Q: What does PBE give for a neutral Ta vacancy in wolframite InTaO₄ (cell size N_atoms = 24)?
A: The mean outward relaxation of the nearest neighbours around the defect is 0.195 angstrom and the largest displacement of a host atom is 0.351 angstrom.

Task: estimate the PET-OMAD-S (machine-learned potential) result for Rb2PtCl3Br3 in R3m.
Answer: Hill shear modulus 6.45 GPa, VRH Young's modulus 16.99 GPa, second-order elastic constant C11 24.78 GPa, second-order elastic constant C12 10.77 GPa, second-order elastic constant C13 10.44 GPa and second-order elastic constant C33 26.39 GPa

Task: estimate the LDA result for In substituting for Zn in ZnSiN2 in P3m1 (1 in 9).
Answer: substitutional energy 2.13 eV

Task: estimate the PBEsol result for PtCuGaAs in P3m1 (remark: without LO-TO splitting).
Answer: ω_max(Γ) 246 cm-1

Task: estimate the PBE result for the (001) epsilon-FeSi surface (film 6.7 angstroms in thickness) (remark: doubtful).
Answer: mean NN distance 2.312 angstrom, film thickness (nucleus to nucleus) 5.198 angstrom and min. internuclear distance 2.301 angstrom

Q: What does PBEsol give for the (100) TiGeO₄ surface in Cmmm (film 6.4 angstroms in thickness)?
A: The CBM depth below vacuum is 5.18 eV.

Task: estimate the PET-MAD-S 1.6 (machine-learned potential) result for Ge₃C in P3m1.
Answer: V/N 17.0 Å3/atom

Task: estimate the PBE result for D019 Fe₃Sn in P6₃/mmc.
Answer: D(E) averaged from about 0.4 eV below to about 0.4 eV above EF 0.678 states/eV per atom, spin polarization around the Fermi energy -21.48 % and largest single-site spin moment (m_max) 2.440 Bohr magnetons
In experiments on it, the ordered moment is 2.27 μB (D0_19, for Fe, 77 K).